DFT results

Q: What does r2SCAN+rVV10 give for rock salt GaN with Zn on 4.17% of the cation sites and Sn on 4.17% of the cation sites (stress-free, one quasi-random Ga44Zn2Sn2N48 cell)?
A: The Q_Bader(Ga), mean is 1.76 e, the Q_Bader(Sn), mean is 2.26 e, the Q_Bader(Zn), mean is 1.22 e and the Q_Bader(N), mean is -1.76 e.